Simulation summary

## YAG (yttrium aluminum garnet), strontium incorporated on the yttrium sublattice
r2SCAN meta-GGA results
remark: this charge state isn't settled
Bader charge of the Sr atom (defect charge +3): 1.62 e

## HZO (space group Cmmm), strontium incorporated on the hafnium sublattice
r2SCAN meta-GGA results
Bader charge of the Sr atom (defect charge -2): 1.59 e